First-principles data

ordered Cd0.2Zn0.8S0.6Te0.4 in Imm2, (0 1 0) surface plane, 8.1 Å film by DFT-PBEsol => computed E_gap 0.98 eV
Cu2NiCo in P3m1 by DFT-HSE06 => computed E_gap 0.00 eV
Rh4IrNb5 in P4/mmm, (1 0 1) surface plane, 8.4 Å film by HISS => computed E_gap 0.00 eV
InZrTe in I4/mmm, (1 0 0) surface plane, 4.0 Å film by DFT-HSE06 => computed E_gap 0.00 eV
Ti2VSi6 in C222, (001) surface, 12.9 Å film by DFT-HSE06 => computed E_gap 0.00 eV
Cd2Pr, (10-10) surface slab, about 9 Å thick, with Pb for the outermost Cd by DFT (LDA) => computed E_gap 0.00 eV
PtPu2 in Pnma by DFT-HSE06 => computed E_gap 0.00 eV
FeCoPt in I4mm by MS0 => computed E_gap 0.00 eV
BiNiLa in F-43m, (1 1 0) surface plane, 11.7 Å film by DFT-r2SCAN => computed E_gap 0.21 eV
K2PdH3Br in Amm2 by DFT-HSE06 => computed E_gap 3.60 eV
Co3Fe2Ge in P-3m1, (10-10) surface plane, 13.8 Å film by DFT-HSE06 => computed E_gap 0.00 eV
AlYO3 perovskite, (0 0 1) surface plane, 5.2 Å film by HSE12 => computed E_gap 5.33 eV